Simulation summary

When the cleavage of the Si–H bond in the silicon cluster model SiH(SiH3)2–H by HF in aqueous solution (microsolvated by 3 extra waters, 1 mol/L etchant, associative route) is calculated with ωB97M-V/SMD//B3LYP-D4 (remark: this method missed its lab check), the Gibbs free energy of the reactant complex relative to the separated reactants at 25 °C is 29.4 kJ mol⁻¹, the free energy of activation from the separated reactants to the first transition state at 25 °C (Si–F bond formation with 2 hydrogen transfers) is 85.8 kJ mol⁻¹, the Gibbs free energy change for forming the intermediate adduct from the separated reactants at 25 °C is 85.6 kJ mol⁻¹ and the ΔG(separated reactants → product complex) at 25 °C is -31.8 kJ mol⁻¹.
We ran DLPNO-CCSD(T)/CBS//B3LYP-D4 plus ωB97M-V/SMD solvation on the aqueous cleavage of the Si-C bond of Si(OH)3-CH2Cl (a cluster model of a low-k film, as made or after a plasma) by F⁻ (3 further explicit waters, etchant at 1 mol/L, associative path) (remark: this method missed its lab check) and found that its Gibbs free energy of the reactant complex relative to the separated reactants at 25 °C is 12.9 kJ mol⁻¹, its ΔG‡(TS1) vs. separated reactants (Si–F formation, 25 °C) is 43.5 kJ mol⁻¹, its Gibbs free energy change for forming the intermediate adduct from the separated reactants at 25 °C is 31.7 kJ mol⁻¹, its G(TS2) − ΣG(isolated reactants) for Si–C bond breaking with H transfer at 25 °C is 123.1 kJ mol⁻¹ and its ΔG(separated reactants → product complex) at 25 °C is -73.0 kJ mol⁻¹.
We ran ωB97M-V/C-PCM//B3LYP-D4 on the aqueous SiF3-CH(SiH3)2 + HF2⁻ reaction (Si-C bond broken, SiC or SiCO cluster model) (microsolvated by 3 extra waters, 1 mol/L etchant, associative route) (remark: this method missed its lab check) and found that its Gibbs free energy of the reactant complex relative to the separated reactants at 25 °C is 28.5 kJ mol⁻¹, its ΔG‡(TS1) vs. separated reactants (Si–F formation, 25 °C) is 33.6 kJ mol⁻¹, its relative Gibbs energy of intermediate 1 (adduct, 25 °C, separated reactants = 0) is -5.7 kJ mol⁻¹, its free energy of the second transition state (Si–F bond formation and hydrogen transfer) with respect to the isolated reactants at 25 °C is 19.4 kJ mol⁻¹, its relative Gibbs energy of the adduct INT2 (25 °C, separated reactants as zero) is 19.2 kJ mol⁻¹ and its Gibbs energy of the third transition state relative to the separated reactants (Si-C breaks and 3 H transfers, 25 °C) is 102.4 kJ/mol.
We ran LC-ωPBE-D3(BJ)/SMD//B3LYP-D4 on the HF2⁻-induced cleavage in water of the Si-Cl bond of Si(OSiH3)(OH)2-Cl (a model cluster for SiO2 containing Cl residues) (microsolvated by 3 extra waters, 1 mol/L etchant, associative route) (remark: this method missed its lab check) and found that its Gibbs free energy of the reactant complex relative to the separated reactants at 25 °C is 7.1 kJ mol⁻¹, its ΔG‡(TS1) vs. separated reactants (Si–F formation, 25 °C) is 36.8 kJ mol⁻¹, its Gibbs free energy change for forming the intermediate adduct from the separated reactants at 25 °C is 9.5 kJ mol⁻¹, its relative free energy of TS2 at 25 °C (Si-Cl cleavage, separated reactants taken as zero) is 17.3 kJ mol⁻¹ and its ΔG(separated reactants → product complex) at 25 °C is -42.7 kJ mol⁻¹.
We ran PBE0-D3(BJ)/SMD//B3LYP-D4 on Si-Si scission by OH⁻(aq) (Si model cluster: Si(OH)3-SiH3) (microsolvated by 3 extra waters, 1 mol/L etchant, associative route) (remark: this method missed its lab check) and found that its Gibbs free energy of the reactant complex relative to the separated reactants at 25 °C is -17.8 kJ mol⁻¹, its Gibbs free energy of the first transition state (Si-O bond formation and H transfer) relative to the separated reactants at 25 °C is 36.2 kJ mol⁻¹, its relative Gibbs energy of intermediate 1 (adduct, 25 °C, separated reactants = 0) is 19.1 kJ mol⁻¹, its Gibbs free energy of TS2 (Si–Si bond cleavage) relative to the separated reactants at 25 °C is 23.5 kJ mol⁻¹, its Gibbs energy of the 2nd intermediate with respect to the infinitely separated reactants at 25 °C (bond ruptured, new group attached to the centre) is -20.6 kJ mol⁻¹ and its Gibbs free energy change at 25 °C from the isolated reactants to the third transition state (transfer of hydrogen) is -14.8 kJ mol⁻¹.
When the Si–O bond-breaking step in the wet etching of SiO2 (modeled by the SiF3-OSiH3 cluster) by aqueous HF with H3PO4 (1 M pre-complexed etchant, +3 explicit H2O, associative route) is calculated with ωB97M-V/C-PCM//B3LYP-D4 (remark: this method missed its lab check), the Gibbs free energy of the reactant complex relative to the separated reactants at 25 °C is 48.9 kJ mol⁻¹, the Gibbs free energy of the first transition state (Si-F bond formation and H transfer) relative to the separated reactants at 25 °C is 50.6 kJ mol⁻¹, the relative Gibbs energy of intermediate 1 (adduct, 25 °C, separated reactants = 0) is 16.6 kJ mol⁻¹, the Gibbs energy at 25 °C of the second transition state, where the silicon–oxygen bond forms, referenced to infinitely separated reactants is 46.5 kJ mol⁻¹, the relative Gibbs energy of the adduct INT2 (25 °C, separated reactants as zero) is 30.0 kJ mol⁻¹ and the G_rel of the 3rd intermediate (adduct, T = 25 °C, zero at isolated reactants) is 9.4 kJ mol⁻¹.
We ran r2SCAN-D4/SMD//B3LYP-D4 on the aqueous cleavage of the Si-O bond of Si(CH3)3-OSiH3 (a cluster model of a low-k organosilicate) by HO2⁻ (keeping its O-O bond) (microsolvated by 3 extra waters, 1 mol/L etchant, associative route) (remark: this method missed its lab check) and found that its Gibbs free energy of the reactant complex relative to the separated reactants at 25 °C is 20.6 kJ mol⁻¹, its ΔG‡(TS1) vs. separated reactants (Si–O formation, 25 °C) is 55.9 kJ mol⁻¹, its Gibbs free energy change for forming the intermediate adduct from the separated reactants at 25 °C is 52.3 kJ mol⁻¹, its relative free energy of TS2 at 25 °C (Si-O cleavage, separated reactants taken as zero) is 62.5 kJ mol⁻¹ and its ΔG(separated reactants → product complex) at 25 °C is 7.3 kJ mol⁻¹.
We ran LC-ωPBE-D3(BJ)/SMD//B3LYP-D4 on aqueous Si-O scission with the H3PO4/H3O⁺ pair as the etchant (Si(OSiH3)2(OH)-OSiH3 cluster for SiO2) (1 M pre-complexed etchant, +3 explicit H2O, associative route) (remark: this method missed its lab check) and found that its Gibbs free energy of the reactant complex relative to the separated reactants at 25 °C is 22.3 kJ mol⁻¹, its ΔG‡(TS1) vs. separated reactants (Si–O formation, 25 °C) is 51.7 kJ mol⁻¹, its relative Gibbs energy of intermediate 1 (adduct, 25 °C, separated reactants = 0) is 43.1 kJ mol⁻¹, its relative Gibbs energy of TS2 (hydrogen transfer, 25 °C, separated reactants as zero) is 64.8 kJ mol⁻¹, its relative Gibbs energy of the adduct INT2 (25 °C, separated reactants as zero) is 61.7 kJ mol⁻¹ and its G_rel of the 3rd intermediate (adduct, T = 25 °C, zero at isolated reactants) is 56.8 kJ mol⁻¹.